Simulation summary

[r2SCAN+rVV10] triclinic ordered Hf0.5Ti0.5MoO5 (space group P-1) (remark: doubtful): hole mass (harmonic mean over directions) = 0.657 m_e
[rSCAN] orthorhombic TaBiSr2O6 (space group Amm2) (remark: doubtful): hole mass (harmonic mean over directions) = 1.737 m_e
[r2SCAN meta-GGA] triclinic ordered Cd0.25Hg0.25Zn0.5S (space group P1): hole mass (harmonic mean over directions) = 0.341 m_e, energy relative to the I-4 order = 14.53 meV/atom
[r2SCAN meta-GGA] RbKPb2Sb2 (space group P3m1): hole mass (harmonic mean over directions) = 0.328 m_e
[DFT (PBEsol)] rhombohedral Sc4Ba3O9 (space group R-3) (remark: doubtful): hole mass (harmonic mean over directions) = 1.460 m_e
[HSE06 hybrid DFT] InSnCrF6 (space group P3) (remark: doubtful): hole mass (harmonic mean over directions) = 5.179 m_e
[rVV10] monoclinic C8H6Se2 (space group P2_1/c): hole mass (harmonic mean over directions) = 2.397 m_e
[TASK] MoCl6 (space group P-31m), at 0.5 GPa: hole mass (harmonic mean over directions) = 2.330 m_e
[optB88-vdW] cubic ordered CuI0.75Cl0.25 (space group P-43m), -1% biaxial strain in the (001) plane: hole mass (harmonic mean over directions) = 0.511 m_e
[r2SCAN meta-GGA] hexagonal TlBa2PCl2 (space group P-6m2), +4.5% biaxial strain in the (0001) plane, other dimensions held (remark: doubtful): hole mass (harmonic mean over directions) = 5.659 m_e
[HSEsol] monoclinic FeLiBr2I2 (space group C2) (remark: doubtful: the k-points may have missed a band edge, or a crossing of bands): hole mass (harmonic mean over directions) = 2.912 m_e
[r2SCAN+D3(BJ)] hexagonal GeHBr3 (space group P6_3): hole mass (harmonic mean over directions) = 2.219 m_e
[DFT (PBEsol)] Zn4S3Se (space group P3m1): hole mass (harmonic mean over directions) = 0.375 m_e
[HSE06 hybrid DFT] rhombohedral BiCuRb2Cs3Sb (space group R3m) (remark: doubtful): hole mass (harmonic mean over directions) = 1.099 m_e
[TASK] tetragonal InCs2H5 (space group P4/mmm), +2% uniaxial strain along [110]: hole mass (harmonic mean over directions) = 1.095 m_e
[r2SCAN meta-GGA] rhombohedral Ac2SeH4 (space group R-3m): hole mass (harmonic mean over directions) = 0.428 m_e, shear modulus (Hill average) = 40.11 GPa, Young's modulus (Hill average) = 99.66 GPa, elastic constant C11 = 136.4 GPa, elastic constant C12 = 38.93 GPa